{"formula": "Ni(VO)2(PO4)2", "sg": "P2_1/c, #14", "xc": "r²SCAN+U shifted to the HSE06 gap", "direct absorption edge (α = 1 μm⁻¹) [eV]": 3.40, "calculated absorption threshold measured from the band-gap energy [eV]": 0.03, "direct absorption edge (α = 10 μm⁻¹) [eV]": 4.74, "coefficient of direct absorption for 589 nm light [per μm]": 0.00, "theoretical maximum power conversion efficiency of a 0.5 μm thick solar cell from direct absorption [%]": 1.4}
{"formula": "lithium gallium molybdenum oxide LiGaMo2O8", "sg": "P-1, #2", "xc": "r2SCAN", "main component Vzz of the EFG tensor at Li [×10²¹ V/m²]": -0.074, "EFG asymmetry parameter η at the Li site": 0.84, "magnitude of CQ(Li) [MHz]": 0.072, "highest-frequency Li NQR line [MHz]": 0.040, "main component Vzz of the EFG tensor at Ga [×10²¹ V/m²]": -2.44, "EFG asymmetry parameter η at the Ga site": 0.72}